First-principles data

At the GGA-PBEsol level, FeO6PbSnTa (space group F-43m, #216) (remark: not the ground state) shows a net spin moment of 0.49 Bohr magnetons per atom.
At the GGA-PBE level, Ca2HN (space group P-3m1, #164) shows an E_form of -0.73 eV per atom.